DFT results

ωB97M-V//ωB97X-D3(BJ) gives the gas-phase dissociation YF2⁻ → YF⁻ + F (remark: not checked against measurements) a D(0 K) of 7.26 eV.

ωB97M-V//ωB97X-D3(BJ) predicts that the gas-phase dissociation SiF3(OEt)⁺ → SiF3 + OEt⁺ (rearranged) (remark: not checked against measurements) has a D(0 K) of 0.91 eV.

ωB97M-V//ωB97X-D3(BJ) predicts that the gas-phase dissociation TaS⁺ → Ta⁺ + S (remark: not checked against measurements; a ground state's spin is unsure; an atom's spin-orbit lowering may be too small) has a D(0 K) of 5.31 eV.

ωB97M-V//ωB97X-D3(BJ) gives the gas-phase dissociation Ir(allyl)2⁺ → Ir(allyl) + allyl⁺ (remark: not checked against measurements) a D(0 K) of 4.99 eV.

ωB97M-V//ωB97X-D3(BJ) predicts that loss of O⁻ from gaseous MoO2Br⁻ to give MoOBr (remark: not checked against measurements; unsure, as CCSD(T) disagrees; a ground state's spin is unsure) has a D(0 K) of 7.23 eV.

ωB97M-V//ωB97X-D3(BJ) gives the gas-phase dissociation InMe3(PH3)⁻ (in loosely held pieces) → InMe3⁻ + PH3 (remark: not checked against measurements) a D(0 K) of 0.12 eV.

ωB97M-V//ωB97X-D3(BJ) predicts that rearranged HSO2⁺ → S(O)H + O⁺ (gas phase) (remark: not checked against measurements) has a D(0 K) of 9.73 eV.

ωB97M-V//ωB97X-D3(BJ) gives Cl loss from HfCl3Br⁺ to give HfCl2Br⁺ in the gas phase (remark: not checked against measurements) a D(0 K) of 2.06 eV.